1. FeRu [No. 12]: r²SCAN (remark: doubtful: it includes the strain energy of another functional's geometry) ΔE_mix vs. P63/mmc Ru and P63/mmc Fe 65.91 meV/atom